We ran hybrid DFT (HSE06) on the O_i-Sn_Hf associate in monoclinic HfO2 (P2_1/c) (remark: the host may rearrange around Sn_Hf–O_i(-4)) and found that its metastable (3−/4−) charge transition level above the VBM is 4.28 eV and its metastable (3−/4−) charge transition level below the CBM is 1.41 eV.
When the Ta_Zr-Ga_Zr associate in baddeleyite (ZrO2) is calculated with PBE0 (remark: some electrons of Ga_Zr–Ta_Zr(-3) may be the host's own), the metastable (2−/3−) charge transition level above the VBM is 5.54 eV.